1. monolayer MoSi2N4 on Re(0001): r2SCAN+rVV10 with HSE06 band edges (remark: this method failed a lab check: a barrier's change between two contacts, against spectra) electron barrier 0.313 eV, hole barrier 2.06 eV
2. Ag2ZnSnS4(001)/LaCuOSe(102) junction: r2SCAN+rVV10 with HSE06 band edges valence offset (film less substrate) -0.607 eV, conduction offset (film less substrate) -1.91 eV
3. P63/mmc PdTe(10-11) on P63mc CdSe(10-10): r2SCAN+rVV10 with HSE06 band edges (remark: this method failed a lab check: a barrier's change between two metals on one substrate) electron barrier 0.423 eV, hole barrier 1.03 eV
4. trigonal La2O3(0001)/monoclinic BiVO4(11-1): r2SCAN+rVV10 work of separation 0.712 J/m², shortest distance across 2.15 Å, interface dipole -0.123 eV
5. Pt(001) on KCl(001): r2SCAN+rVV10 (remark: this method failed a lab check: a work of adhesion's change between two substrates) work of separation 0.570 J/m², work of adhesion (at most twice the metal's surface energy) 0.569 J/m², contact angle 141 degrees
6. CuAlSe2(103)/Rb2Se(111) junction, fit 2: r2SCAN+rVV10 with HSE06 band edges valence offset (film less substrate) -1.38 eV, conduction offset (film less substrate) -1.70 eV
7. Cmcm VB(010) on Pmn21 Te2SO7(010): r2SCAN+rVV10 (remark: this method failed a lab check: work of separation) work of separation 1.18 J/m²
8. PbS(100)/Sr2In2O5(100): r2SCAN+rVV10 shortest distance across 2.17 Å
9. AlInN2(110) [wurtzite (10-10)]/Ag2ZnSiS4(010): r2SCAN+rVV10 work of separation 1.23 J/m², shortest distance across 1.72 Å, interface dipole -1.01 eV
10. Ni3Sn4(001)/Mg3NF3(100): r2SCAN+rVV10 shortest distance across 2.32 Å, interface dipole 1.36 eV
11. Ag(111) on SrO-ended SrTiO3(001) (cubic perovskite structure): r2SCAN+rVV10 with HSE06 band edges electron barrier 1.46 eV
12. LaBi(100)/Cu(100), fit 2: r2SCAN+rVV10 work of separation 1.68 J/m², shortest distance across 2.66 Å, contact potential -0.816 eV